{"compound": "bare tetragonal SrTiO3(001), TiO2-ended", "system": "ordered monolayer of the sulfonic acid C4H10O3S (R-SO3H → RSO3* + H*, R = butyl, H* on a surface anion), 4.95 molecules per nm², 3 per cell", "method": "optB88-vdW on rev-vdW-DF2 geometries", "remark": "this kind of calculation missed its lab check; such changes were mostly too negative", "change in work function after coating, taken as the vacuum-level step with band bending neglected [eV]": -0.18}
{"compound": "MoSi2", "space_group": "I4/mmm", "system": "vacancy-assisted Cd migration, on Si's site, paired with a vacancy of Si, rich limits set by the pure elements or spontaneous vacancies, ignoring other compounds", "method": "r2SCAN", "remark": "this method missed its lab check; may not be converged with the cell's size; diffusion in real samples may be far faster", "Q with thermal equilibrium vacancies (Mo-rich limit) [eV]": 2.64, "Q with thermal equilibrium vacancies (Si-rich limit) [eV]": 3.34}